DFT results

| Formula | Space group | System | Functional | Remark | Heat of formation [eV atom⁻¹] |
|---|---|---|---|---|---|
| BaSrSn4O6 | Amm2 | - | GGA-PBEsol | - | -1.90 |
| NH4At | P-43m | - | r2SCAN meta-GGA | - | -0.49 |
| Ni$_2$PtGe$_4$ | R-3m | - | DFT-LDA | doubtful: it includes the strain energy of another functional's geometry | -0.36 |
| Al$_6$Rh$_2$CoRu$_3$ | Cmmm | - | HSE06 hybrid DFT | - | -0.98 |
| GaHf$_2$C | P6$_3$/mmc | - | GGA-PBEsol | - | -0.81 |
| Pd$_3$HfSc$_2$Ge$_3$ | Amm2 | - | r2SCAN+D3(BJ) | - | -0.96 |
| Cu$_6$TaTi$_2$ | P6/mmm | - | SG4 | doubtful: it includes the strain energy of another functional's geometry | -0.07 |
| Cu$_5$CoTi$_6$ | Cmm2 | - | GGA-PBEsol | - | -0.15 |
| InPt$_2$Sr$_2$ | C2/c | - | PET-OMat-S (machine-learned potential) | - | -0.82 |
| Al$_6$Cu$_3$Mn | P3m1 | - | HSE06 hybrid DFT | doubtful: it includes the strain energy of another functional's geometry | -0.12 |
| Al$_2$ZnBa$_2$ | Immm | - | GGA-PBEsol | - | -0.15 |
| TaZr$_2$Si$_2$ | P4/mbm | - | GGA-PBEsol | - | -0.91 |
| PdMgO$_3$ | R-3 | - | HSE06 hybrid DFT | - | -1.36 |
| Y$_2$La$_4$Sb$_3$P | Amm2 | - | GGA-PBEsol | - | -1.11 |
| Al$_2$PdPtBa | Cmme | - | r2SCAN meta-GGA | - | -0.86 |
| Sn4Cd2Te3S3 | Amm2 | - | GGA-PBEsol | - | -0.32 |
| HfZr3S6Se2 | P2/m | - | HSE06+D3(BJ) | - | -1.78 |
| HfSr$_6$O$_8$ | Fm-3m | - | MACE-MPA-0 (machine-learned potential) | - | -3.08 |
| AlIn$_3$P$_2$Sb$_2$ | Amm2 | - | GGA-PBEsol | - | -0.13 |
| Zn$_2$CdMgTeSe$_3$ | Pm | - | PET-OMat-S+D3(BJ) (machine-learned potential) | - | -0.65 |
| Ba3IrO6 | C2/m | - | GGA-PBEsol | not the ground state | -2.08 |
| Pt$_2$CaGeSi | P4/nmm | - | rev-vdW-DF2 | doubtful: it includes the strain energy of another functional's geometry | -0.83 |
| MgLaIrSi2 | I-4m2 | - | r2SCAN+rVV10 | doubtful: it includes the strain energy of another functional's geometry | -0.79 |
| GaCuZnBeS$_4$ | I-4 | - | r2SCAN meta-GGA | - | -0.91 |
| VTiTa$_4$O$_{12}$ | Cm | - | GGA-PBEsol | doubtful | -2.80 |
| Al$_5$Ga$_2$P$_5$As$_2$ | Cm | - | DFT-LDA | doubtful: it includes the strain energy of another functional's geometry | -0.51 |
| ordered Ti3Mo0.5W0.5Si4 | Cmmm, orthorhombic | - | r2SCAN meta-GGA | - | -0.39 |
| Ca2Ga3Al | Cm | - | PET-OMAD-S (machine-learned potential) | - | -0.50 |
| Mg2Cd2ZnS5 | Cm | - | PBEsol+D3 | doubtful: it includes the strain energy of another functional's geometry | -1.05 |
| VHfS$_2$Se$_2$ | C2/m | two-dimensional structure, 1L | rVV10 | - | -1.01 |
| Pt$_3$Ir | P4/nmm | - | MS-PBEl | doubtful: it includes the strain energy of another functional's geometry | 0.01 |
| SrBa$_7$Ge$_4$As$_8$ | P1 | - | PBEsol+D3(BJ) | - | -0.93 |